Calculated properties

PBEsol predicts that orthorhombic Y5ScIn2O2 [Amm2, No. 38] has a DOS near EF (about ±0.2 eV) of 0.759 states/eV per atom.

HSE06 predicts that tetragonal HfRh6Ga [P4/mmm, No. 123] has a DOS near EF (about ±0.2 eV) of 0.407 states/eV per atom.

WC gives hexagonal Sc3O [P6_322, No. 182] (under biaxial strain of +1% in the (0001) plane) a DOS near EF (about ±0.2 eV) of 1.430 states/eV per atom.

r2SCAN gives orthorhombic Ti3NbSi2 [Fmm2, No. 42] (at the lattice parameters of ZrTi3Si2) a DOS near EF (about ±0.2 eV) of 0.574 states/eV per atom.

vdW-DF-C09 predicts that BaRh3Zn2 [P6/mmm] (-3.6% biaxial strain in the (0001) plane) (remark: doubtful: the average over energy may be far from the value at the Fermi level itself, and can even change the other way) has a DOS near EF (about ±0.2 eV) of 1.183 states/eV per atom.

LDA gives FeCo6Ge [P-6m2] a DOS near EF (about ±0.2 eV) of 1.391 states/eV per atom, a spin polarisation in the vicinity of the Fermi level of -24.96 %, an arithmetic mean of the Voigt and Reuss shear moduli of 94.64 GPa, an isotropic Young's modulus in the Voigt–Reuss–Hill (VRH) scheme of 250.2 GPa, an elastic stiffness coefficient c11 of 369.0 GPa and an elastic stiffness coefficient c12 of 190.0 GPa.

HSE06 gives InBSb2 [P3m1] a DOS near EF (about ±0.2 eV) of 0.266 states/eV per atom.

PBEsol predicts that hexagonal CrSn2 [P6_222, No. 180] ((0001)-plane biaxial strain: +1.5%, cell clamped out of plane) has a DOS near EF (about ±0.2 eV) of 0.712 states/eV per atom, a spin polarisation in the vicinity of the Fermi level of 7.74 %, a maximum local spin moment of 2.614 Bohr magnetons, a ΔE vs. the undeformed cell of 3.684 meV atom⁻¹ and an average of the two in-plane principal stresses (tension taken as positive) of 2.220 GPa.

LDA gives rhombohedral WPtNi2Al4 [R3m, No. 160] (under uniaxial strain of +2.25% in the [11-20] direction, other dimensions fixed) a DOS near EF (about ±0.2 eV) of 0.573 states/eV per atom.

r²SCAN+rVV10 predicts that monoclinic SbP5 [Cm, No. 8] has a DOS near EF (about ±0.2 eV) of 0.051 states/eV per atom.

r²SCAN+D3(BJ) gives RbAsH6 [Pmmm] (at 2.5 GPa) a DOS near EF (about ±0.2 eV) of 0.068 states/eV per atom.

PBEsol gives orthorhombic Pd3S [Cmcm, No. 63] (ε_[100] = +1.5%, uniaxial) a DOS near EF (about ±0.2 eV) of 0.401 states/eV per atom, a ΔE vs. the undeformed cell of 1.276 meV atom⁻¹ and a σ_uniaxial (tensile > 0) of 1.646 GPa.

PBEsol predicts that Mg4IrAuIn2 [P-6m2] has a DOS near EF (about ±0.2 eV) of 0.362 states/eV per atom, an arithmetic mean of the Voigt and Reuss shear moduli of 30.72 GPa, an isotropic Young's modulus in the Voigt–Reuss–Hill (VRH) scheme of 81.89 GPa, an elastic stiffness coefficient c11 of 144.4 GPa, an elastic stiffness coefficient c12 of 97.15 GPa and an elastic stiffness coefficient c13 of 37.13 GPa.

r2SCAN gives tetragonal Sc2Cu [I4/mmm, No. 139] a DOS near EF (about ±0.2 eV) of 1.187 states/eV per atom and a mean carrier speed at the Fermi energy of 2.368 10⁵ m/s.

OFR2 predicts that BaSn2 [P6/mmm] has a DOS near EF (about ±0.2 eV) of 0.483 states/eV per atom.

r2SCAN predicts that TiMoN2 [R-3m] has a DOS near EF (about ±0.2 eV) of 0.517 states/eV per atom and a mean carrier speed at the Fermi energy of 5.388 10⁵ m/s.

HSE06 predicts that tetragonal Mo2Al3 [I4/mmm, No. 139] ((001)-plane biaxial strain: +2.4%, cell clamped out of plane) has a DOS near EF (about ±0.2 eV) of 0.301 states/eV per atom, a ΔE vs. the undeformed cell of 19.41 meV atom⁻¹ and an average of the two in-plane principal stresses (tension taken as positive) of 8.002 GPa.

r²SCAN-L predicts that orthorhombic Al2TaC2 [Immm, No. 71] (external pressure of 1.5 GPa) has a DOS near EF (about ±0.2 eV) of 0.385 states/eV per atom.

GAM gives trigonal CaTcF6 [P312, No. 149] (remark: doubtful: the average over energy may be far from the value at the Fermi level itself, and can even change the other way) a DOS near EF (about ±0.2 eV) of 2.026 states/eV per atom.

LDA predicts that tetragonal In2AlAs3 [I4/mmm, No. 139] has a DOS near EF (about ±0.2 eV) of 0.516 states/eV per atom.

OFR2 gives monoclinic Hf5Fe [C2/m, No. 12] (ε_[001] = +1%, uniaxial) a DOS near EF (about ±0.2 eV) of 1.044 states/eV per atom.

HSE06 gives tetragonal HfTa2Ge2 [P4/mbm, No. 127] (ε_[110] = +2%, uniaxial) a DOS near EF (about ±0.2 eV) of 0.194 states/eV per atom.

PBEsol predicts that orthorhombic Nb2Si2CGe3 [Cmm2, No. 35] (at the lattice parameters of Pb2Si2CGe3) has a DOS near EF (about ±0.2 eV) of 0.884 states/eV per atom.

HSE06 gives orthorhombic Ca2Al3Ga5 [Amm2, No. 38] (under biaxial strain of +2% in the (010) plane) a DOS near EF (about ±0.2 eV) of 0.189 states/eV per atom.